We ran r2SCAN+SOC on ordered PdIn<sub>0.75</sub>Al<sub>0.25</sub> (P4/mmm) (remark: doubtful) and found that its electronic density of states near the Fermi level (within about 0.4 eV) is 0.291 states/eV per atom.
When a (1 1 0)-oriented Sc<sub>5</sub>NiAg<sub>4</sub> surface (P4/mmm) (4.6 Å thick film) is calculated with DFT (LDA) (remark: doubtful: it includes the strain energy of another functional's geometry), the surface energy per unit area is 1.4 J m-2.